{"formula": "aqueous InCl₂(H₂O)-AsH₂ + HCl reaction (In–As cleavage, InAs cluster model)", "case": "extra explicit H2O: 3, etchant: 1 mol/L, preassociated, pathway: metal binds incoming ligand first", "xc": "ωB97M-V/SMD//B3LYP-D4", "remark": "this method missed its lab check; includes the metal's uptake of water; the metal may hold too few waters", "Gibbs energy of the product complex relative to the separated reactants (25 °C) [kJ/mol]": -19.5}
{"formula": "aqueous SiF₃-N(CH₃)₂ + H₃PO₄ reaction (Si–N cleavage, SiCN cluster model)", "case": "3 added explicit waters, c(etchant) = 1 mol/L, along the associative path", "xc": "LC-ωPBE-D3(BJ)/SMD//B3LYP-D4", "remark": "this method missed its lab check", "Gibbs energy of the product complex relative to the separated reactants (25 °C) [kJ/mol]": -103.3}
{"formula": "OH⁻-mediated Sc–N bond scission in the ScN model cluster Sc(OH)₂(H₂O)-NHSc(OH)₂(H₂O) in water", "case": "hydrolytic pathway, 1 M etchant, 3 added explicit waters", "xc": "ωB97M-V/C-PCM//B3LYP-D4", "remark": "this method missed its lab check; includes the metal's uptake of water; the metal may hold too few waters; forms with a further bridge, which can be much lower, were left out", "Gibbs energy of the product complex relative to the separated reactants (25 °C) [kJ/mol]": -174.4}
{"formula": "aqueous cleavage of the Al-O bond of Al(OH)2(H2O)-OSi(OH)3 (a cluster model of a silicate of Al) by oxalic acid", "case": "3 additional explicit water molecules, 1 M etchant, pathway in which the metal first binds the incoming group", "xc": "ωB97M-V/SMD//B3LYP-D4", "remark": "this method missed its lab check; includes the metal's uptake of water; the metal may hold too few waters; forms with a further bridge, which can be much lower, were left out", "Gibbs energy of the product complex relative to the separated reactants (25 °C) [kJ/mol]": -66.3}
{"formula": "the aqueous cleavage of the Ti-O bond of Ti(OH)2F-OTi(OH)3 (a cluster model of TiO2) by F⁻", "case": "3 further explicit waters, etchant at 1 mol/L, a path on which the metal first binds the new group", "xc": "ωB97M-V/C-PCM//B3LYP-D4", "remark": "this method missed its lab check; includes the metal's uptake of water; the metal may hold too few waters; forms with a further bridge, which can be much lower, were left out", "Gibbs energy of the product complex relative to the separated reactants (25 °C) [kJ/mol]": -27.0}
{"formula": "aqueous-phase HF attack cleaving the B–O linkage of a B(OH)₂-OSi(OH)₃ cluster representing borosilicate glass", "case": "4 added explicit waters, c(etchant) = 1 mol/L, along the associative path", "xc": "r2SCAN-D4/SMD//B3LYP-D4", "remark": "this method missed its lab check", "Gibbs energy of the product complex relative to the separated reactants (25 °C) [kJ/mol]": 11.6}
{"formula": "the aqueous cleavage of the Ga-O bond of Ga(OH)F(H2O)-OGa(OH)2(H2O) (a cluster model of Ga2O3) by H2O2 (keeping its O-O bond)", "case": "3 further explicit waters, etchant at 1 mol/L, a path on which the metal first binds the new group", "xc": "PBE0-D3(BJ)/SMD//B3LYP-D4", "remark": "this method missed its lab check; includes the metal's uptake of water; the metal may hold too few waters; forms with a further bridge, which can be much lower, were left out", "Gibbs energy of the product complex relative to the separated reactants (25 °C) [kJ/mol]": 7.8}
{"formula": "the aqueous cleavage of the Si-Si bond of SiH3-SiH3 (a cluster model of silicon) by OH⁻", "case": "4 further explicit waters, etchant at 1 mol/L, associative path", "xc": "ωB97M-V/SMD//B3LYP-D4", "remark": "this method missed its lab check", "Gibbs energy of the product complex relative to the separated reactants (25 °C) [kJ/mol]": -84.4}
{"formula": "the aqueous cleavage of the Al-P bond of AlCl2(H2O)-PH2 (a cluster model of AlP) by H3PO4", "case": "3 further explicit waters, etchant at 1 mol/L, a path on which the metal first binds the new group", "xc": "LC-ωPBE-D3(BJ)/SMD//B3LYP-D4", "remark": "this method missed its lab check; includes the metal's uptake of water; the metal may hold too few waters", "Gibbs energy of the product complex relative to the separated reactants (25 °C) [kJ/mol]": -113.5}
{"formula": "H₂O₂-mediated Sn–O bond scission in the SnO₂ model cluster Sn(OH)₂F-OSn(OH)₃ in water without cleavage of the etchant's O–O bond", "case": "3 additional explicit water molecules, 1 M etchant, pathway in which the metal first binds the incoming group", "xc": "r2SCAN-D4/SMD//B3LYP-D4", "remark": "this method missed its lab check; includes the metal's uptake of water; the metal may hold too few waters; forms with a further bridge, which can be much lower, were left out", "Gibbs energy of the product complex relative to the separated reactants (25 °C) [kJ/mol]": -80.7}
{"formula": "Si-N bond-breaking reaction in wet etching of silicon nitride by aqueous H₃PO₄ plus H₃O⁺ (cluster model Si(NH₂)(OH)₂-N(SiH₃)₂)", "case": "3 extra explicit H2O, [preassociated etchant] = 1 M, associative mechanism", "xc": "LC-ωPBE-D3(BJ)/SMD//B3LYP-D4", "remark": "this method missed its lab check", "Gibbs energy of the product complex relative to the separated reactants (25 °C) [kJ/mol]": -30.5}
{"formula": "the aqueous cleavage of the W-O bond of WO2(OH)-OWO2OH (a cluster model of WO3) by acetic acid", "case": "3 further explicit waters, etchant at 1 mol/L, a path on which the metal first binds the new group", "xc": "r2SCAN-D4/SMD//B3LYP-D4", "remark": "this method missed its lab check; includes the metal's uptake of water; the metal may hold too few waters; forms with a further bridge, which can be much lower, were left out", "Gibbs energy of the product complex relative to the separated reactants (25 °C) [kJ/mol]": -24.4}
{"formula": "the aqueous cleavage of the Si-Ge bond of SiH2(GeH3)-GeH3 (a cluster model of SiGe) by HF2⁻", "case": "no further explicit waters, etchant at 1 mol/L, associative path", "xc": "LC-ωPBE-D3(BJ)/SMD//B3LYP-D4", "remark": "this method missed its lab check; with so few waters the separated reactants lie too high, so the etchant seems too reactive", "Gibbs energy of the product complex relative to the separated reactants (25 °C) [kJ/mol]": -48.9}
{"formula": "Si–Si cleavage through NH₃-assisted water attack on SiH(SiH₃)(OH)-SiH₃ (a molecular model of silicon) in aqueous solution", "case": "3 added explicit waters, c(etchant) = 1 mol/L, along the associative path", "xc": "LC-ωPBE-D3(BJ)/SMD//B3LYP-D4", "remark": "this method missed its lab check", "Gibbs energy of the product complex relative to the separated reactants (25 °C) [kJ/mol]": -62.4}
{"formula": "H₃O⁺-promoted hydrolysis of the Si–O bond in the Al silicate model cluster SiF₃-OAl(OH)₂(H₂O) in water", "case": "3 added explicit waters, c(etchant) = 1 mol/L, along the associative path", "xc": "ωB97M-V/SMD//B3LYP-D4", "remark": "this method missed its lab check; includes the metal's uptake of water; the metal may hold too few waters; forms with a further bridge, which can be much lower, were left out", "Gibbs energy of the product complex relative to the separated reactants (25 °C) [kJ/mol]": -1.1}
{"formula": "Si-Si scission by OH⁻(aq) (Si model cluster: SiH(SiH₃)₂-SiH₃)", "case": "3 added explicit waters, c(etchant) = 1 mol/L, along the associative path", "xc": "r2SCAN-D4/SMD//B3LYP-D4", "remark": "this method missed its lab check", "Gibbs energy of the product complex relative to the separated reactants (25 °C) [kJ/mol]": -46.4}
{"formula": "reaction of H₃O⁺(aq) with the SiCN model cluster SiF₃-NHSi(CH₃)₃ that hydrolyzes the Si–N bond", "case": "3 added explicit waters, c(etchant) = 1 mol/L, along the associative path", "xc": "ωB97M-V/C-PCM//B3LYP-D4", "remark": "this method missed its lab check; probably too high, as the hydronium must stay beside the bond", "Gibbs energy of the product complex relative to the separated reactants (25 °C) [kJ/mol]": -34.4}
{"formula": "the aqueous oxidation of the Ge-Ge bond of GeH(OH)2-GeH3 (a cluster model of germanium) by H2O2 with HF", "case": "3 further explicit waters, etchant at 1 mol/L, its parts already together, multistep oxidation", "xc": "ωB97M-V/C-PCM//B3LYP-D4", "remark": "this method missed its lab check", "Gibbs energy of the product complex relative to the separated reactants (25 °C) [kJ/mol]": -362.8}
{"formula": "rupture of the Si–O linkage of Si(OH)₃-OH by HF acting together with H₃O⁺ in water", "case": "3 extra explicit H2O, [preassociated etchant] = 1 M, associative mechanism", "xc": "LC-ωPBE-D3(BJ)/SMD//B3LYP-D4", "remark": "this method missed its lab check", "Gibbs energy of the product complex relative to the separated reactants (25 °C) [kJ/mol]": -3.2}
{"formula": "OH⁻-mediated Si–Ge bond scission in the SiGe model cluster SiH₂(GeH₃)-GeH₃ in water", "case": "with 1 more explicit water and 1 M etchant, adduct-forming associative path", "xc": "ωB97M-V/C-PCM//B3LYP-D4", "remark": "this method missed its lab check; with so few waters the separated reactants lie too high, so the etchant seems too reactive", "Gibbs energy of the product complex relative to the separated reactants (25 °C) [kJ/mol]": -80.5}
{"formula": "aqueous Ge(OH)₃-OGe(OH)₃ + H₃PO₄ reaction (Ge–O cleavage, GeO₂ cluster model)", "case": "3 added explicit waters, c(etchant) = 1 mol/L, along the associative path", "xc": "LC-ωPBE-D3(BJ)/SMD//B3LYP-D4", "remark": "this method missed its lab check", "Gibbs energy of the product complex relative to the separated reactants (25 °C) [kJ/mol]": 11.3}
{"formula": "aqueous cleavage of the Si-Sb bond of SiF3-SbH2 (a cluster model of antimony-doped silicon) by water", "case": "3 additional explicit water molecules, pure water, associative mechanism", "xc": "r2SCAN-D4/SMD//B3LYP-D4", "remark": "this method missed its lab check", "Gibbs energy of the product complex relative to the separated reactants (25 °C) [kJ/mol]": -65.8}
{"formula": "the aqueous cleavage of the Si-Si bond of Si(SiH3)(OH)2-SiH3 (a cluster model of silicon) by HF2⁻", "case": "6 further explicit waters, etchant at 1 mol/L, associative path", "xc": "PBE0-D3(BJ)/SMD//B3LYP-D4", "remark": "this method missed its lab check", "Gibbs energy of the product complex relative to the separated reactants (25 °C) [kJ/mol]": -87.9}
{"formula": "HF attack on the Si-Si bond of SiH₂(NH₂)-SiH₃ in water (cluster model of silicon-rich silicon nitride)", "case": "3 added explicit waters, c(etchant) = 1 mol/L, along the associative path", "xc": "LC-ωPBE-D3(BJ)/SMD//B3LYP-D4", "remark": "this method missed its lab check", "Gibbs energy of the product complex relative to the separated reactants (25 °C) [kJ/mol]": -133.7}